Simulation summary

Sr2La2O5 [Cmce], interstitial N / the study of a defect (r2SCAN, against HSE06's band edges) / defect formation enthalpy at mid-gap EF under the growth conditions most favourable to the defect 3.71 eV / interstitial formation energy at mid-gap (elemental reference) 2.68 eV
SnTa2O6 [C2/c, No. 15], interstitial Co (Co_i) / the study of a defect (r2SCAN, against HSE06's band edges) / defect formation enthalpy at mid-gap EF under the growth conditions most favourable to the defect 1.43 eV / interstitial formation energy at mid-gap (elemental reference) 1.43 eV
β-zinc pyrovanadate [C2/m, No. 12], Ga-for-vanadium substitution (Ga_V) / the study of a defect (r2SCAN, against HSE06's band edges, with one trapped carrier's self-interaction removed) / defect formation enthalpy at mid-gap EF under the growth conditions most favourable to the defect 2.17 eV
LaAl3O6 [C2/c, No. 15], interstitial F (F_i) / the study of a defect (r2SCAN, against HSE06's band edges) / defect formation enthalpy at mid-gap EF under the growth conditions most favourable to the defect 0.31 eV / interstitial formation energy at mid-gap (elemental reference) -2.98 eV